DFT results

Formula  Space group  Functional  Result
CsLiCdP2O7  Pmc21  HSE06  calculated direct gap Eg^dir 5.67 eV; calculated Eg^SOC 5.63 eV
GaAlN2  Pmc21  GW (G0W0 from r²SCAN)  calculated direct gap Eg^dir 4.86 eV; QP renormalization factor Z_VBM 0.79; quasiparticle renormalization factor Z at the CBM 0.83; calculated Eg^SOC 4.85 eV; calculated direct band gap with SOC 4.85 eV
C10H10N4O2  C2/c  HSE06  calculated direct gap Eg^dir 3.78 eV; calculated Eg^SOC 3.75 eV
iron chromium vanadium oxide FeCrV₄O₁₂  C2  HSE06  calculated direct gap Eg^dir 2.42 eV
OsOBrCl  Imm2  HSE06  calculated direct gap Eg^dir 1.87 eV
AuCuSe₃S  P2₁/m  r²SCAN  calculated direct gap Eg^dir 0.71 eV; calculated Eg^SOC 0.21 eV
CrLi₆O₅Br  I4̄m2  r²SCAN+U  calculated direct gap Eg^dir 0.65 eV
Ca₃SiO₄Cl₂  P2₁/c  r²SCAN  calculated direct gap Eg^dir 5.46 eV
cadmium manganese chloride CdMn₂Cl₆  C2/m  HSE06  calculated direct gap Eg^dir 4.72 eV
MnGeO2Br  P21/m  HSE06  calculated direct gap Eg^dir 1.71 eV
C₁₀H₁₂O₃  P1̄  HSE06  calculated direct gap Eg^dir 4.73 eV; calculated Eg^SOC 4.61 eV
thallium sulfide Tl₃S₅  P1̄  r²SCAN+rVV10  calculated direct gap Eg^dir 1.21 eV; calculated Eg^SOC 0.62 eV
magnesium indium selenide MgIn₂Se₄  P4̄2m  HSE06  calculated direct gap Eg^dir 2.06 eV; calculated Eg^SOC 1.93 eV; calculated direct band gap with SOC 1.93 eV
PuTl₂I₂Br₄  Immm  HSE06  calculated direct gap Eg^dir 1.64 eV
sodium silver tin oxide Na₃AgSn₂O₆  C2/m  HSE06  calculated direct gap Eg^dir 2.38 eV; calculated Eg^SOC 2.36 eV; calculated direct band gap with SOC 2.36 eV
SrLaO₄  Cm  HSE06  calculated direct gap Eg^dir 2.08 eV
potassium iron plutonium oxide K₂FePuO₆  Fm3̄m  r²SCAN+U  calculated direct gap Eg^dir 1.76 eV; calculated Eg^SOC 1.35 eV
C14H12Cl2N2O2Os  C2/c  r²SCAN+rVV10  calculated direct gap Eg^dir 2.34 eV; calculated Eg^SOC 2.23 eV
sodium lithium neptunium oxide Na₂LiNpO₄  P2/m  r²SCAN+U  calculated direct gap Eg^dir 2.00 eV; calculated Eg^SOC 1.85 eV
cesium barium cerium oxide Cs₂BaCeO₄  P2/m  HSE06  calculated direct gap Eg^dir 3.71 eV; calculated Eg^SOC 3.53 eV; calculated direct band gap with SOC 3.64 eV
Ba₆O₅Se  C2/m  HSE06  calculated direct gap Eg^dir 3.30 eV; calculated Eg^SOC 3.20 eV
CsBa2MoF8  P2/m  HSE06  calculated direct gap Eg^dir 4.60 eV
C₁₂H₁₂CdCl₂N₄  P1̄  r²SCAN+rVV10  calculated direct gap Eg^dir 3.76 eV
HfZrNi₂Sn₂ intermetallic  Pm  HSE06  calculated direct gap Eg^dir 0.52 eV; calculated Eg^SOC 0.49 eV; calculated direct band gap with SOC 0.49 eV